crystal	space group	system	method	remark	result
clean (100)-oriented TiN surface	-	reaction Mo(NtBu)2(NMe2)2 → Mo(NtBu)2(NMe2)* + NMe2* (Mo(NtBu)2(NMe2)2 = bis(tert-butylimido)bis(dimethylamido)molybdenum) at a full inhibitor layer of trimethoxy(propyl)silane (bound by Si(nPr)(OMe)3 → SiC5H13O2* + CH3O*; 1.7 per nm²), supercell area 1.78 nm², p_gas = 10 Pa	transition-state theory on rev-vdW-DF2//r2SCAN+rVV10	not checked against measurements; its electronic state is in doubt; with estimated vibrations	log10 of the forward rate constant from the adsorbed state (s⁻¹) at 250 °C -13.5
gaseous Mo(NtBu)H	-	name: (tert-butylimido)hydridomolybdenum	r2SCAN-D4//ωB97X-D3(BJ)	not checked against measurements	VIE 7.52 eV; adiabatic ionization energy (AIE) 6.46 eV; vertical first electron affinity 0.57 eV
hexagonal Lu3Ni8Al	P63/mmc, #194	r2SCAN-relaxed structure	r2SCAN + Boltzmann transport with a constant mean free path	this method missed its lab check; the bands' parts of the mean Hall coefficient nearly cancel, so unequal scattering could change even its sign	ordinary Hall coefficient R0 at 295 K in a weak field parallel to a (negative for electron-like carriers) -0.876 ×10⁻¹⁰ m³/C; initial slope dρ_H/dB of the ordinary Hall resistivity at 295 K for B ∥ c (negative if electron-like) 12.4 ×10⁻¹⁰ m³/C; directional mean of the ordinary Hall coefficient for ωcτ ≪ 1 at 295 K (RH < 0 for electrons) 3.55 ×10⁻¹⁰ m³/C
H interstitial defect in amorphous InGaZnO4, cooling rate = 270 K/ps	-	realization no. 7 of the 168-atom cell	r²SCAN	a learned potential made the glass; not checked against measurements; the RPA puts such levels lower in energy	(+1/-1) transition level below the conduction band minimum (most stable site for each charge state, hydride only for charge -1) -1.00 eV; defect level +1/-1 below EC (positive = below the CBM), with each charge state at its minimum-energy site -0.87 eV
amorphous Al2O3 with 7.2 OH per nm²	-	reaction O-H* + MoOCl4 → O-MoOCl3* + HCl at a full inhibitor layer of ethanol (bound by EtOH + OH* → C2H5O* + H2O; 5.4 per nm²), 1.11 nm² cell	rev-vdW-DF2//r2SCAN+rVV10	not checked against measurements; one patch of a glass that a learned potential made; the slab has a lower form	energy change of reaction from isolated reactants to adsorbed products -0.49 eV
adlayer of MoCp on Si-terminated tetragonal MoSi2(112)	-	in-plane cell area 1.24 nm²	RPBE//rev-vdW-DF2	not checked against measurements	adsorbate formation energy averaged over the layer, 0.8 nm⁻², with chemical potentials set by Mo(s), CH4(g) and H2(g) 4.55 eV; adsorbate formation energy averaged over the layer, 1.6 nm⁻², with chemical potentials set by Mo(s), CH4(g) and H2(g) 4.67 eV; adsorbate formation energy averaged over the layer, 2.4 nm⁻², with chemical potentials set by Mo(s), CH4(g) and H2(g) 4.90 eV; adsorbate formation energy averaged over the layer, 3.2 nm⁻², with chemical potentials set by Mo(s), CH4(g) and H2(g) 5.07 eV; adsorbate formation energy averaged over the layer, 4.0 nm⁻², with chemical potentials set by Mo(s), CH4(g) and H2(g) 5.82 eV
Pca2_1 HfO2 (010) slab in vacuum (6 cation layers)	-	polar axis along c, under -1.5% biaxial strain, clean surfaces	r2SCAN+rVV10	this method missed its lab check	cation interlayer relaxation Δd_1,2 vs. bulk (counted from the surface inward, top and bottom averaged) 10.4 %; cation interlayer relaxation Δd_2,3 vs. bulk (counted from the surface inward, top and bottom averaged) -0.3 %; cation interlayer relaxation Δd_3,4 vs. bulk (counted from the surface inward, top and bottom averaged) 0.2 %
gaseous Ge(NMe2)	-	name: (dimethylamido)germanium	ωB97X-D3(BJ)	-	net atomic charge of germanium in the Hirshfeld scheme 0.10 e; q_Hirshfeld(NMe2) -0.10 e; Hirshfeld atomic spin population of germanium 0.89; NMe2 Hirshfeld spin population 0.11
interstitial H near the a-Al2O3/a-InGaZn4O7 interface	-	3.9 Å from interface 1 in a-Al2O3, bonded to 1 O for q = +1 and to 2 Al for q = -1	HSE06	one site in one model; one charge is only metastable; this method missed its lab check	ε(+1/-1) − E_VBM, a-Al2O3 3.73 eV; thermodynamic transition level (+1/-1), energy below the conduction band minimum of amorphous Al2O3 1.70 eV
amorphous Ga-Zn oxide (Ga:Zn = 2:1)	-	Ga atom (neighbours O at 1.84, 1.85 and 1.88 Å; nearest metal Ga at 2.88 Å; 1.62 Å from the defect) with the most spin in its sphere at an O vacancy (charge +1; the missing O was bonded to 2 Ga and 1 Zn; nearest metals Ga at 1.6 Å, Zn at 2.0 Å, Ga at 2.5 Å, Zn at 2.9 Å and Ga at 3.1 Å)	HSE06 on r2SCAN geometries	not checked against measurements; a learned potential made the glass; this method's Ga and In couplings were 30 to 70% too small in two measured radicals; the isotropic part lacks core polarization; this form is never the stable one in HSE06	isotropic component of the ⁶⁹Ga hyperfine coupling tensor 2528 MHz; ⁶⁹Ga hyperfine tensor eigenvalue closest to zero 2445 MHz; ⁶⁹Ga hyperfine principal value (intermediate in magnitude) 2447 MHz; largest-magnitude principal component of the gallium-69 hyperfine interaction 2692 MHz
Si2N2O	Cmc21	O on N's site, charge -1, C1 symmetry, atom: the defect's O, with 2 Si as neighbours	r²SCAN	-	∠(Si–O–Si) 136 °
gas-phase dissociation AlMe(OiPr) → Al(OiPr) + CH3	-	-	PBE0-D3(BJ)//ωB97X-D3(BJ)	not checked against measurements	bond dissociation energy at 0 K 1.46 eV